Computed values

Calculations on a surface Zn atom (bonded to 3 O, and to N of the adsorbate; 1.2 Å below the adsorbate-free surface's top heavy atom) beside the adsorbed product of the step O-Ga(NMe2)2* + H2O → O-Ga(NMe2)(OH)* + HNMe2 (earlier: Ga(NMe2)3 monomer binds at O-H and loses NMe2 as HNMe2) on hydroxylated wurtzite ZnO(0001) surface with 5.6 OH per nm² in bridge sites (at a coverage of 0.92/nm²) with r²SCAN ΔSCF on r²SCAN+rVV10 geometries (remark: its lab check passed, but had no case like this; the slab has an unscreened polarization field; the slab's own field lowers the top's lines by roughly 0.2 eV against the substrate's; its calibration, in a metal, may not carry over; the product may have lower forms) yield a Zn 2p3/2 core ionization energy (relative to the vacuum level of the surface with no adsorbate, calibrated using one experimental peak) of 1024.30 eV.